{"compound": "hexagonal MoTiN2", "space_group": "P-6m2", "method": "DFT (PBEsol)", "remark": "without LO-TO splitting", "maximum zone-center phonon frequency (no LO-TO splitting) [cm⁻¹]": 615}
{"compound": "Pd3Ir3GeSi2", "space_group": "P-6", "method": "DFT (PBEsol)", "electronic density of states near the Fermi level (within about 0.2 eV) [states/eV per atom]": 0.668}
{"compound": "monoclinic ScIn2GaN4", "space_group": "Cm", "system": "at 5 GPa", "method": "revTPSS", "theoretical electronic band gap [eV]": 0.90}
{"compound": "tetragonal WNbSi4", "space_group": "P4/mmm", "method": "MACE-MPA-0 (machine-learned potential)", "K0 [GPa]": 246}